Simulation summary

With an optimally tuned hybrid (PBE-based, with a spin-orbit correction), we obtain for tetragonal Zn2GeS4 in I-4, tetragonal a calculated energy difference ΔEg between the smallest direct and fundamental band gaps using the optimally tuned (OT) hybrid of 0.00 eV.
With an optimally tuned hybrid (PBE-based, with a spin-orbit correction), we obtain for chalcopyrite SnMgAs2 a calculated energy difference ΔEg between the smallest direct and fundamental band gaps using the optimally tuned (OT) hybrid of 0.00 eV.